{"compound": "Na-B co-doped wurtzite ZnO with 8.33% Na and 8.33% B on the cation sites", "system": "fully relaxed, single Zn40Na4B4O48 SQS", "method": "r²SCAN", "remark": "not checked against measurements", "longitudinal sound speed along c at open circuit [km/s]": 6.16}
{"compound": "Be-Ge co-doped wurtzite GaN with 4.17% Be and 4.17% Ge on the cation sites", "system": "fully relaxed, single Ga44Be2Ge2N48 SQS", "method": "DFT-LDA", "remark": "not checked against measurements", "longitudinal sound speed along c at open circuit [km/s]": 8.19}
{"compound": "wurtzite ZnO with gallium substituted on 12.5% of cation sites and a compensating cation-vacancy concentration of 6.25% of cation sites", "system": "fully relaxed, single Zn39Ga6O48 SQS", "method": "GGA-PBEsol", "remark": "not checked against measurements", "longitudinal sound speed along c at open circuit [km/s]": 5.87}